Calculated properties

| crystal | symmetry | case | functional | remark | result |
|---|---|---|---|---|---|
| orthorhombic CsAgSiTe3 | Cmcm | - | G0W0 with spin-orbit coupling | - | theoretical band-gap energy 2.08 eV |
| monoclinic Ba2AgO3 | C2/m | - | r²SCAN+rVV10 | the magnetic order is undecided | magnetic moment 0.07 Bohr magnetons per atom |
| rhombohedral ordered Sr0.5Ca0.5Sn3 | R-3m | - | DFT (r2SCAN) | - | magnetic moment 0.00 Bohr magnetons per atom |
| La5Y3O12 | P1 | (010) surface | DFT (r2SCAN) | may be polar | surface energy γ 1.14 J m⁻² |
| tetragonal MgBe3Te4 | P-4m2 | - | r²SCAN+rVV10 | - | theoretical band-gap energy 2.32 eV |
| monoclinic ReIrSi2 | P2_1 | (010) surface plane | DFT (r2SCAN) | - | surface energy γ 1.96 J m⁻² |
| rhombohedral CaPtGe2Te6 | R-3m | - | DFT (r2SCAN) | - | magnetic moment 0.00 Bohr magnetons per atom |
| tetragonal CuMg4O5 | I4/mmm | - | DFT (r2SCAN) | the magnetic order is undecided | magnetic moment 0.10 Bohr magnetons per atom |
| columbite-type MgV2O6 | - | (010) surface plane, slab: large | the study of adsorption in HSE06 (starting from r²SCAN's structures) | - | HSE06 adsorption energy of OH 2.03 eV |
| orthorhombic Ba2Sr2Ca2H7Cl4F | Pmm2 | - | DFT (r2SCAN) | - | enthalpy of formation -1.71 eV/atom |
| HfCdB | P-3m1 | (0001) surface | DFT (r2SCAN) | on (0001), next to Cd and Hf | adsorption energy ΔE_ads of H2 dissociated into neighboring fragments, calculated with r2SCAN -0.56 eV |
| tetragonal BaSrCaH4F2 | I4mm | (102) surface plane | DFT (r2SCAN) | - | surface energy γ 0.39 J m⁻² |
| monoclinic ordered In0.5Ga1.5O3 | Cm | - | derived from the study of a defect (r²SCAN, against HSE06's band edges), and from the study of self-trapping (r²SCAN, with the carrier's self-interaction removed) | - | energy change on substituting a proton for a hole -1.69 eV |
| trigonal CuHfTe2 | P3m1 | - | DFT (r2SCAN) | - | bulk modulus B0 71 GPa |
| cubic Gd3Ga5O12 | Ia-3d | - | r²SCAN, with faces that a learned potential relaxed and DFT didn't | - | E_f (5 nm NP, from slabs relaxed by MLIP, not DFT) -2.598 eV/atom |
| cubic Ag9In4 | P-43m | (110) surface plane | learned potential, on a structure that it relaxed and DFT didn't | - | MLIP adsorption energy of S (MLIP-relaxed structure, no DFT relaxation) -0.98 eV |
| rhombohedral Mg2NCl | R-3m | - | DFT (r2SCAN) | - | theoretical band-gap energy 3.12 eV |
| rhombohedral CuTi2N3 | R-3m | - | DFT (r2SCAN) | - | theoretical direct gap Eg^dir 1.17 eV |
| tetragonal YAu4In5Sn2 | P-42m | (111) surface plane, slab: large | RPBE | relaxed again to a volume 10% larger than its try's | ΔE_H (RPBE) 0.11 eV; RPBE-calculated adsorption energy E_ads for CO -0.60 eV; DFT-RPBE adsorption energy of atomic hydrogen minus that of CO 0.71 eV |
| monoclinic ordered Sn0.1Ge0.9 | P2/c | - | r²SCAN+rVV10 | - | density 5.41 g/cm³; formation energy ΔEcp relative to the most competing phases 20 meV/atom; cohesive energy of the solid 3.98 eV/atom |
| InTaF8 | Cmmm | - | hybrid DFT (HSE06) | - | theoretical band-gap energy 6.23 eV |
| rhombohedral Zn2HfO4 | R-3 | - | hybrid DFT (HSE06) | - | theoretical band-gap energy 4.55 eV |
| triclinic GdAg8CuHg14Ga8S32 | P1 | - | DFT (r2SCAN) | - | enthalpy of formation -0.49 eV/atom |
| tetragonal SrCa2SbI3 | P4/mmm | - | DFT (r2SCAN) | - | enthalpy of formation -1.68 eV/atom |
| KLaHf2O6 | P21/m | - | hybrid DFT (HSE06) | - | average volume per atom 13.8 A^3/atom |
| tetragonal YCo2Si2 | I4/mmm | - | DFT (r2SCAN) | - | magnetic moment 0.00 Bohr magnetons per atom |
| orthorhombic CsTi2ZnBi5 | Cmmm | - | r²SCAN+rVV10 | - | enthalpy of formation -0.27 eV/atom |
| triclinic Ca2MgMoO6 | P-1 | (01-1) surface plane | DFT (r2SCAN) | - | surface energy γ 0.75 J m⁻² |
| monoclinic Rb6BaBi4Zr4O18 | P2/m | - | DFT (r2SCAN) | - | modulus of elasticity in shear 28 GPa; Young's modulus 70 GPa |
| triclinic MnPdAu | P1 | (1-21) surface plane | DFT (r2SCAN) | - | surface energy γ 1.24 J m⁻² |
| cubic Sr2Pd6Si | Fm-3m | (111) surface plane | DFT (r2SCAN) | - | surface energy γ 1.10 J m⁻² |
| Cs6ZrTeF8 | Fm-3m | - | r²SCAN+rVV10 | - | modulus of elasticity in shear 13 GPa; Young's modulus 32 GPa |